{"compound": "Pd8Zn3Al4Ge", "space_group": "Pm-3m", "system": "(110) surface, slab: large", "method": "the study of adsorption in BEEF-vdW (on RPBE's structures)", "BEEF-vdW ensemble spread of the H* binding energy [eV]": 0.10, "BEEF-vdW ensemble standard deviation of the CO adsorption energy [eV]": 0.11, "σ_BEEF-vdW(ΔE_ads(H) − ΔE_ads(CO)) [eV]": 0.06}
{"compound": "Ba₆Ag₅", "space_group": "No. 71", "system": "(001)-oriented surface", "method": "the study of adsorption in BEEF-vdW (on RPBE's structures)", "BEEF-vdW ensemble spread of the H* binding energy [eV]": 0.14, "BEEF-vdW ensemble standard deviation of the CO adsorption energy [eV]": 0.36, "σ_BEEF-vdW(ΔE_ads(H) − ΔE_ads(CO)) [eV]": 0.26}
{"compound": "HfTaC₂", "space_group": "No. 166", "system": "(101̄4)-oriented surface, slab: large", "method": "the study of adsorption in BEEF-vdW (on RPBE's structures)", "BEEF-vdW ensemble spread of the H* binding energy [eV]": 0.11}
{"compound": "ScPd₂Al", "space_group": "No. 139", "system": "(114)-oriented surface, slab: large", "method": "the study of adsorption in BEEF-vdW (on RPBE's structures)", "BEEF-vdW ensemble spread of the H* binding energy [eV]": 0.08, "BEEF-vdW ensemble standard deviation of the CO adsorption energy [eV]": 0.20, "σ_BEEF-vdW(ΔE_ads(H) − ΔE_ads(CO)) [eV]": 0.19}
{"compound": "NiCo₃Sn₆Te₆", "space_group": "No. 148", "system": "(022̄1)-oriented surface", "method": "the study of adsorption in BEEF-vdW (on RPBE's structures)", "BEEF-vdW ensemble spread of the H* binding energy [eV]": 0.07, "BEEF-vdW ensemble spread of the O* binding energy [eV]": 0.26, "BEEF-vdW ensemble standard deviation of E_ads(H) − E_ads(O) [eV]": 0.28}
{"compound": "Ti₄Ta₂PtAu₃C₄", "space_group": "No. 166", "system": "(0001)-oriented surface, slab: large", "method": "the study of adsorption in BEEF-vdW (on RPBE's structures)", "BEEF-vdW ensemble spread of the H* binding energy [eV]": 0.11, "BEEF-vdW ensemble standard deviation of the OH adsorption energy [eV]": 0.17, "σ_BEEF-vdW(ΔE_ads(H) − ΔE_ads(OH)) [eV]": 0.19}
{"compound": "Y2ZrRu2Ag2", "space_group": "I4/mmm", "system": "(001) surface, slab: large", "method": "the study of adsorption in BEEF-vdW (on RPBE's structures)", "BEEF-vdW ensemble spread of the H* binding energy [eV]": 0.11, "BEEF-vdW ensemble standard deviation of the CO adsorption energy [eV]": 0.06, "σ_BEEF-vdW(ΔE_ads(H) − ΔE_ads(CO)) [eV]": 0.11}
{"compound": "In4Hf9N6", "space_group": "P-3m1", "system": "(0001) surface, slab: large", "method": "the study of adsorption in BEEF-vdW (on RPBE's structures)", "BEEF-vdW ensemble spread of the H* binding energy [eV]": 0.12}
{"compound": "PtSbPo", "space_group": "No. 198", "system": "(100)-oriented surface, slab: large", "method": "the study of adsorption in BEEF-vdW (on RPBE's structures)", "BEEF-vdW ensemble spread of the H* binding energy [eV]": 0.10, "BEEF-vdW ensemble standard deviation of the CO adsorption energy [eV]": 0.13, "σ_BEEF-vdW(ΔE_ads(H) − ΔE_ads(CO)) [eV]": 0.09}
{"compound": "Nb₅Si₄", "space_group": "No. 62", "system": "(010)-oriented surface, slab: large", "method": "the study of adsorption in BEEF-vdW (on RPBE's structures)", "BEEF-vdW ensemble spread of the H* binding energy [eV]": 0.11}
{"compound": "PdCu₃Ga₂", "space_group": "No. 164", "system": "(011̄2)-oriented surface, slab: large", "method": "the study of adsorption in BEEF-vdW (on RPBE's structures)", "BEEF-vdW ensemble spread of the H* binding energy [eV]": 0.10, "BEEF-vdW ensemble standard deviation of the CO adsorption energy [eV]": 0.15, "σ_BEEF-vdW(ΔE_ads(H) − ΔE_ads(CO)) [eV]": 0.09}
{"compound": "Ni3IrAs4Se4", "space_group": "P1", "system": "(100) surface, slab: large", "method": "the study of adsorption in BEEF-vdW (on RPBE's structures)", "BEEF-vdW ensemble spread of the H* binding energy [eV]": 0.11, "BEEF-vdW ensemble spread of the S* binding energy [eV]": 0.22, "BEEF-vdW ensemble standard deviation of E_ads(H) − E_ads(S) [eV]": 0.23}
{"compound": "U4CN3", "space_group": "R-3m", "system": "(01-18) surface, slab: large", "method": "the study of adsorption in BEEF-vdW (on RPBE's structures)", "BEEF-vdW ensemble spread of the H* binding energy [eV]": 0.13}
{"compound": "ordered Ta₀.₅Nb₀.₅Si₂", "space_group": "No. 22", "system": "(101)-oriented surface, slab: large", "method": "the study of adsorption in BEEF-vdW (on RPBE's structures)", "BEEF-vdW ensemble spread of the H* binding energy [eV]": 0.06}
{"compound": "Ni7PdSi8", "space_group": "P-1", "system": "(-111) surface", "method": "the study of adsorption in BEEF-vdW (on RPBE's structures)", "BEEF-vdW ensemble spread of the H* binding energy [eV]": 0.10, "BEEF-vdW ensemble spread of the S* binding energy [eV]": 0.13, "BEEF-vdW ensemble standard deviation of E_ads(H) − E_ads(S) [eV]": 0.18}
{"compound": "MnFeNiSi", "space_group": "No. 216", "system": "(110)-oriented surface, slab: large", "method": "the study of adsorption in BEEF-vdW (on RPBE's structures)", "BEEF-vdW ensemble spread of the H* binding energy [eV]": 0.07, "BEEF-vdW ensemble spread of the N* binding energy [eV]": 0.29, "BEEF-vdW ensemble standard deviation of E_ads(H) − E_ads(N) [eV]": 0.25}
{"compound": "ScAu₂In", "space_group": "No. 63", "system": "(112)-oriented surface, slab: large", "method": "the study of adsorption in BEEF-vdW (on RPBE's structures)", "BEEF-vdW ensemble spread of the H* binding energy [eV]": 0.06, "BEEF-vdW ensemble spread of the S* binding energy [eV]": 0.14, "BEEF-vdW ensemble standard deviation of E_ads(H) − E_ads(S) [eV]": 0.15}
{"compound": "Ca₂PdAu", "space_group": "No. 225", "system": "(110)-oriented surface", "method": "the study of adsorption in BEEF-vdW (on RPBE's structures)", "BEEF-vdW ensemble spread of the H* binding energy [eV]": 0.07, "BEEF-vdW ensemble standard deviation of the CO adsorption energy [eV]": 0.13, "σ_BEEF-vdW(ΔE_ads(H) − ΔE_ads(CO)) [eV]": 0.09}
{"compound": "Ti₈ON₃", "space_group": "No. 12", "system": "(111̄)-oriented surface", "method": "the study of adsorption in BEEF-vdW (on RPBE's structures)", "BEEF-vdW ensemble spread of the H* binding energy [eV]": 0.11}
{"compound": "pentaniobium trisilicide", "space_group": "No. 140", "system": "(001)-oriented surface", "method": "the study of adsorption in BEEF-vdW (on RPBE's structures)", "BEEF-vdW ensemble spread of the H* binding energy [eV]": 0.07}
{"compound": "KIr2Ge2", "space_group": "I4/mmm", "system": "(001) surface, slab: large", "method": "the study of adsorption in BEEF-vdW (on RPBE's structures)", "BEEF-vdW ensemble spread of the H* binding energy [eV]": 0.13, "BEEF-vdW ensemble standard deviation of the CO adsorption energy [eV]": 0.16, "σ_BEEF-vdW(ΔE_ads(H) − ΔE_ads(CO)) [eV]": 0.09}
{"compound": "Ni₃IrAs₃Se₅", "space_group": "No. 1", "system": "(100)-oriented surface, slab: large", "method": "the study of adsorption in BEEF-vdW (on RPBE's structures)", "BEEF-vdW ensemble spread of the H* binding energy [eV]": 0.12, "BEEF-vdW ensemble spread of the S* binding energy [eV]": 0.19, "BEEF-vdW ensemble standard deviation of E_ads(H) − E_ads(S) [eV]": 0.19}
{"compound": "Zr₂Ge", "space_group": "No. 140", "system": "(112)-oriented surface", "method": "the study of adsorption in BEEF-vdW (on RPBE's structures)", "BEEF-vdW ensemble spread of the H* binding energy [eV]": 0.08}
{"compound": "Zr28Ti8TlIn7Pb6C20Bi6Te", "space_group": "Cm", "system": "(001) surface, slab: large", "method": "the study of adsorption in BEEF-vdW (on RPBE's structures)", "BEEF-vdW ensemble spread of the H* binding energy [eV]": 0.06, "BEEF-vdW ensemble standard deviation of the OH adsorption energy [eV]": 0.17, "σ_BEEF-vdW(ΔE_ads(H) − ΔE_ads(OH)) [eV]": 0.12}